witherite (barium carbonate), native Ba interstitial, in the growth environment that most promotes this defect by r2SCAN with HSE06 band edges (remark: further charges may be stable) -> formation energy at the VBM for charge state +2 -3.80 eV